Compound & Space group & System & Theory & Result \\
\hline
Au$_2$MgBaSi$_2$ & P-3m1, no. 164 & - & r²SCAN+D3(BJ) & N(E) within ~0.2 eV of E$_F$ 0.399 states/eV per atom \\
In$_2$WTi$_3$ & P4/mmm, no. 123 & - & HISS & N(E) within ~0.2 eV of E$_F$ 0.431 states/eV per atom \\
WSn$_2$S$_5$Se & P3m1, no. 156 & - & optB88-vdW & N(E) within ~0.2 eV of E$_F$ 0.233 states/eV per atom \\
rocksalt indium monotelluride & - & biaxially strained by -2.4% in the (111) plane & rSCAN & N(E) within ~0.2 eV of E$_F$ 0.460 states/eV per atom; ⟨v$_F$⟩ 9.750 10⁵ m/s; E$_{strained}$ − E$_{unstrained}$ 7.158 meV/atom; average in-plane stress (tensile positive) -1.726 GPa \\
TaMoRuPt & Ama2 & - & SG4 & N(E) within ~0.2 eV of E$_F$ 0.912 states/eV per atom \\
ordered Hf$_{0.5}$Ti$_{0.5}$NbC$_2$ & P2/m, no. 10 & - & DFT (LDA) & N(E) within ~0.2 eV of E$_F$ 0.305 states/eV per atom \\
AlBa$_2$Si$_3$ & Imm2, no. 44 & with the lattice vectors of Ca$_2$AlSi$_3$ & HISS & N(E) within ~0.2 eV of E$_F$ 0.313 states/eV per atom \\
ordered Ti$_{0.5}$Zr$_{0.5}$VSi & I4mm, no. 107 & - & N12 & N(E) within ~0.2 eV of E$_F$ 0.605 states/eV per atom \\
AlV$_2$ & Cmcm, no. 63 & +3% biaxial strain parallel to (010), zero out-of-plane strain & GAM & N(E) within ~0.2 eV of E$_F$ 1.049 states/eV per atom; E$_{strained}$ − E$_{unstrained}$ 24.44 meV/atom; average in-plane stress (tensile positive) 9.323 GPa \\
Lu$_2$NO & R-3m, no. 166 & - & DFT-r2SCAN & N(E) within ~0.2 eV of E$_F$ 0.222 states/eV per atom; ⟨v$_F$⟩ 8.516 10⁵ m/s; polarization-averaged intraband plasma energy 6.141 eV; free-carrier plasma energy in the ab plane 6.418 eV; c-axis Drude plasma frequency 5.545 eV; ρ × λ (directional average) 12.36 10⁻¹⁶ Ω m² \\
Ti$_3$Zr$_3$Ge$_2$P & P-62m, no. 189 & - & DFT (LDA) & N(E) within ~0.2 eV of E$_F$ 0.376 states/eV per atom \\
Ga$_5$ZnY & P4/mmm, no. 123 & - & DFT-r2SCAN & N(E) within ~0.2 eV of E$_F$ 0.288 states/eV per atom \\
Co2Al2Si & P-3m1 & -1% uniaxial strain along [0001] & DFT-HSE06 & N(E) within ~0.2 eV of E$_F$ 0.428 states/eV per atom; E$_{strained}$ − E$_{unstrained}$ 0.985 meV/atom; uniaxial stress σ (positive in tension) -2.721 GPa \\
HfRuC & P-62m & - & DFT-PBEsol & N(E) within ~0.2 eV of E$_F$ 0.508 states/eV per atom; polycrystalline shear modulus in the Voigt-Reuss-Hill approximation 145.8 GPa; Hill-averaged Young's modulus 372.1 GPa; elastic tensor component C$_{11}$ 461.7 GPa; elastic tensor component C$_{12}$ 176.0 GPa; elastic tensor component C$_{13}$ 193.1 GPa \\
Co$_3$YB$_2$ & P6/mmm, no. 191 & 20 GPa & DFT-PBEsol & N(E) within ~0.2 eV of E$_F$ 0.481 states/eV per atom \\
SiGa & Amm2, no. 38 & - & DFT-HSE06 & N(E) within ~0.2 eV of E$_F$ 0.289 states/eV per atom \\
cubic perovskite MoBaO$_3$ & - & - & PBEsol+U & N(E) within ~0.2 eV of E$_F$ 0.364 states/eV per atom \\
In$_2$Sc$_2$C & R-3m, no. 166 & - & DFT (LDA) & N(E) within ~0.2 eV of E$_F$ 0.583 states/eV per atom \\
Al$_3$Cu & P-3m1, no. 164 & - & DFT-HSE06 & N(E) within ~0.2 eV of E$_F$ 0.314 states/eV per atom; ⟨v$_F$⟩ 9.776 10⁵ m/s \\
IrMo & Cmmm, no. 65 & - & DFT-HSE06 & N(E) within ~0.2 eV of E$_F$ 0.649 states/eV per atom; ⟨v$_F$⟩ 4.454 10⁵ m/s \\
Mn2FeGe & P4/mmm & - & DFT (LDA) & N(E) within ~0.2 eV of E$_F$ 0.805 states/eV per atom; ⟨v$_F$⟩ 2.204 10⁵ m/s; spin polarization P close to the Fermi level 28.75 %; maximum local spin moment 1.855 Bohr magnetons \\
NiIrWV & Pmmm, no. 47 & - & DFT-r2SCAN & N(E) within ~0.2 eV of E$_F$ 0.537 states/eV per atom; ⟨v$_F$⟩ 4.916 10⁵ m/s; polarization-averaged intraband plasma energy 5.641 eV; ρ × λ (directional average) 9.071 10⁻¹⁶ Ω m² \\
GaZrSc & P4/nmm, no. 129 & - & DFT (LDA) & N(E) within ~0.2 eV of E$_F$ 0.711 states/eV per atom \\
Sc$_2$ZnO & R3m, no. 160 & - & DFT-PBEsol & N(E) within ~0.2 eV of E$_F$ 0.760 states/eV per atom; ⟨v$_F$⟩ 2.339 10⁵ m/s; polycrystalline shear modulus in the Voigt-Reuss-Hill approximation 27.00 GPa; Hill-averaged Young's modulus 74.49 GPa; elastic tensor component C$_{11}$ 161.9 GPa; elastic tensor component C$_{12}$ 89.34 GPa \\